When triclinic RbKCl4 [P-1] is calculated with r²SCAN (remark: doubtful: it includes the strain energy of another functional's geometry), the mixing energy relative to KCl2 and RbCl2 in the C2/m structure is 5.104 meV atom⁻¹.